Simulation summary

| crystal | case | functional | remark | ionization energy from the bulk VBM averaged over both surfaces [eV] |
|---|---|---|---|---|
| free-standing (011) slab of antipolar orthorhombic (Pbca) HfO$_2$ with 8 cation layers | clean slab, indexed to a 10.0 × 5.2 × 5.0 Å bulk cell | r2SCAN+rVV10 | the same calculation in HSE06 missed its lab check; the k-mesh can miss a band edge | 7.01 |